First-principles data

Formula & Symmetry & Case & Functional & Result \\
\hline
ZrIrPdSn & F-43m & - & DFT-r2SCAN & zirconium 4d density of states at the Fermi energy per eV per zirconium atom 0.77; iridium 5d density of states at the Fermi energy per eV per iridium atom 0.58; palladium 4d density of states at the Fermi energy per eV per palladium atom 0.48; tin 5s density of states at the Fermi energy per eV per tin atom 0.042; tin 5p density of states at the Fermi energy per eV per tin atom 0.45 \\
VO2(IO3) & Cc & - & r2SCAN+SOC & SOC-induced valence-band spin splitting 0.00 meV; energy separation of the spin-split conduction bands 4 meV; spin-splitting parameter α of the conduction band 0.06 eV Å \\
Sc3RhPt2 & Cmmm & - & DFT-r2SCAN & interband part of Im ε(ω) at a photon energy of 0.5 eV 50; interband part of Im ε(ω) at a photon energy of 0.75 eV 18; interband part of Im ε(ω) at a photon energy of 1 eV 10; interband part of Im ε(ω) at a photon energy of 1.25 eV 7.9; interband part of Im ε(ω) at a photon energy of 1.5 eV 7.8; interband part of Im ε(ω) at a photon energy of 2 eV 6.9 \\
inverse spinel CuFe2O4 & Imma & - & r2SCAN+U & B0 181 GPa \\
ZrNb2 & P63/mmc & - & DFT-r2SCAN & ωp 3.58 eV; rms band velocity at the Fermi level 2.68 ×10⁵ m/s; electrical resistivity times electron MFP 11.2 ×10⁻¹⁶ Ω m²; minimum plasma frequency 3.42 eV; maximum plasma frequency 3.66 eV; resistivity–mean free path product along the best axis 10.7 ×10⁻¹⁶ Ω m² \\
Gd3RuO7 & Cmcm & - & DFT-r2SCAN & b-axis hole mass mh,b 1.8 m_0; effective mass of holes in the c direction 4.3 m_0; hole effective mass along the a axis 7.2 m_0 \\
NaTlCa2F8 & Pmmm & - & r2SCAN shifted to the HSE06 gap & direct absorption onset at α = 1 μm⁻¹ 5.21 eV; computed absorption onset relative to the band gap 0.90 eV; direct absorption onset at α = 10 μm⁻¹ 6.08 eV; linear absorption coefficient (direct transitions, 589 nm) 0.00 per μm; theoretical maximum power conversion efficiency of a 0.5 μm thick solar cell from direct absorption 0.0 % \\
BaCaAg2In2 & P-3m1 & - & DFT-r2SCAN & 400–700 nm absorption cross section per volume of a sphere in water in the small-particle limit 32 μm²/μm³; 700–1350 nm absorption cross section per volume of a sphere in water in the small-particle limit 5.9 μm²/μm³ \\
Sc4FeSe & Pnma & - & DFT-r2SCAN & formation energy -0.58 eV per atom \\
KInS2 & R-3m & - & r2SCAN+SOC & SOC-induced valence-band spin splitting 0.00 meV; valence-band linear Rashba/Dresselhaus spin-splitting coefficient 0.00 eV Å; energy separation of the spin-split conduction bands 0.00 meV; spin-splitting parameter α of the conduction band 0.00 eV Å \\
RbTiVBr6 & C2/c & - & r2SCAN+U+rVV10 & ΔE_hull 40 meV per atom; D_calc 3.68 g/cm3 \\
Rb2Hg2PtBr8 & C2/m & - & r2SCAN+rVV10 & ΔE_hull 17 meV per atom; cohesion energy 2.59 eV per atom; D_calc 5.76 g/cm3; formation energy per atom including spin-orbit coupling -0.954 eV per atom \\
Zn2Se3O8 & C2/c & - & r2SCAN+SOC & r2SCAN+SOC band gap 4.25 eV \\
KF3 & P212121 & - & DFT-r2SCAN & computed Eg 2.81 eV \\
Mg9In4 & I4/m & - & DFT-r2SCAN & bare conduction-electron plasma energy Ep 6.69 eV; lowest principal unscreened plasma frequency 6.53 eV; lowest plasmon excitation energy 11.38 eV; plasmonic figure of merit −ε′/ε″ at 633 nm 1.9; solar absorptance of an opaque sample 14 %; visible light transmittance of a 10 nm film 17 % \\
BiP3O9 & P21/c & - & r2SCAN shifted to the HSE06 gap+SOC & direct absorption onset at α = 1 μm⁻¹ 5.16 eV; computed absorption onset relative to the band gap 0.03 eV; direct absorption onset at α = 10 μm⁻¹ 5.32 eV; linear absorption coefficient (direct transitions, 589 nm) 0.00 per μm; theoretical maximum power conversion efficiency of a 0.5 μm thick solar cell from direct absorption 0.0 % \\
V2MoCr & P4/mmm & - & DFT-r2SCAN & formation energy -0.04 eV per atom \\
La3PtGa5O14 & P321 & - & r2SCAN+SOC & SOC-induced valence-band spin splitting 19 meV; valence-band linear Rashba/Dresselhaus spin-splitting coefficient 0.15 eV Å; energy separation of the spin-split conduction bands 73 meV \\
Zr3AuC2 & P63/mmc & - & DFT-r2SCAN & B0 167 GPa \\
KLa2PtO5 & P4/mbm & - & DFT-r2SCAN & zz component of the K electric-field-gradient tensor in its principal axis system -2.07 ×10²¹ V/m²; EFG asymmetry (K) 0.00; absolute value of eQV_zz/h at the potassium nucleus 3.02 MHz; highest pure quadrupole resonance frequency of potassium 1.51 MHz; zz component of the La electric-field-gradient tensor in its principal axis system 11.8 ×10²¹ V/m²; EFG asymmetry (La) 0.28 \\
Ca8IrIn2 & C2/m & - & DFT-r2SCAN & zz component of the In electric-field-gradient tensor in its principal axis system -8.27 ×10²¹ V/m²; EFG asymmetry (In) 0.59; absolute value of eQV_zz/h at the indium nucleus 154 MHz; highest pure quadrupole resonance frequency of indium 25.0 MHz \\
ScWN3 & P21/m & - & r2SCAN+SOC & SOC-induced valence-band spin splitting 0.00 meV; valence-band linear Rashba/Dresselhaus spin-splitting coefficient 0.00 eV Å; energy separation of the spin-split conduction bands 0.00 meV; spin-splitting parameter α of the conduction band 0.00 eV Å \\
TlCu2RuCl8 & P-1 & recoil-free γ-ray resonance absorption by ruthenium-99 & r2SCAN+rVV10 & chemical isomer shift of Ru relative to ruthenium metal -0.42 mm/s; quadrupole coupling eQV_zz at the Ru site 0.94 mm/s; zz component of the Ru electric-field-gradient tensor in its principal axis system 12.1 ×10²¹ V/m²; EFG asymmetry (Ru) 0.14 \\
CaPtBi2 & P4/nmm & - & r2SCAN+rVV10 & zz component of the Ca electric-field-gradient tensor in its principal axis system -1.05 ×10²¹ V/m²; EFG asymmetry (Ca) 0.00; absolute value of eQV_zz/h at the calcium nucleus 1.03 MHz; highest pure quadrupole resonance frequency of calcium 0.221 MHz \\
cubic BaZrO3 & Pm-3m & - & DFT-r2SCAN & n(Ba 5p) per atom summed over filled states 5.9; DOS-weighted average of E − E_VBM over occupied Ba 5p states -10.63 eV; n(Zr 4d) per atom summed over filled states 1.8; DOS-weighted average of E − E_VBM over occupied Zr 4d states -2.70 eV; n(O 2p) per atom summed over filled states 5.1; DOS-weighted average of E − E_VBM over occupied O 2p states -1.66 eV \\
K2TeF7 & C2/c & - & DFT-r2SCAN & energy separation to the next valence band of the same spin 2.50 eV \\
ZnAl4 & R-3m & - & DFT-r2SCAN & shear elastic modulus 36.8 GPa; elastic modulus 97.4 GPa; Poisson's ratio 0.32; D_calc 3.67 g/cm3; B 92.1 GPa; A^U 0.04 \\
Y3Mg3Rh2Pt & P-62m & - & DFT-r2SCAN & electronic density of states N(EF) with SO coupling 0.62 per eV per atom; cohesion energy calculated with SO coupling 4.44 eV per atom \\
Hf2IrPt5 & Pbam & - & DFT-r2SCAN & n(Hf 5d) per atom summed over filled states 2.9; occupied Hf 5d band center relative to the Fermi level -3.92 eV; n(Ir 5d) per atom summed over filled states 8.0; occupied Ir 5d band center relative to the Fermi level -2.97 eV; n(Pt 5d) per atom summed over filled states 8.9; occupied Pt 5d band center relative to the Fermi level -3.84 eV \\
Mg2ScWO6 & P1 & - & r2SCAN+U & formation energy -2.94 eV per atom \\
SrCrSeO6 & C2 & - & DFT-r2SCAN & energy separation to the next valence band of the same spin 0.20 eV \\
Sc2VCo3 & P63/mmc & - & DFT-r2SCAN & largest on-site spin moment (sphere-integrated) 0.38 Bohr magnetons \\